Within HSE06 hybrid DFT, a BaKSb(112̄0) slab (P6₃/mmc) (8.9 Å film) is found to have a ⟨dNN⟩ of 3.508 Å, a distance between the top and bottom atomic planes of the slab of 6.366 Å and a min. internuclear distance of 3.356 Å.

The (100) surface of YbCu2Si2 (I4/mmm) (7.8 Å film) was studied in r2SCAN meta-GGA, where its ⟨dNN⟩ equals 2.459 Å, its distance between the top and bottom atomic planes of the slab equals 6.227 Å and its min. internuclear distance equals 2.316 Å.